Formula  Case  Functional  Remark  Shortest bond length Si-O [Å]  Longest bond length Si-O [Å]  Bond length Si-C (to the adsorbate) [Å]
a-SiO2 with OH coverage of 4.1 nm⁻²  surface Si atom (bonded to 3 O, and to C of the adsorbate; 1.4 Å below the adsorbate-free surface's top heavy atom) beside reacted CF2 (inserted into a surface Si-O bond), coverage 0.69 per nm²  r2SCAN+rVV10  one small patch, and a learned potential made the glass; the surface is metastable, as it has a lower form; other products may be lower  1.60  1.65  1.94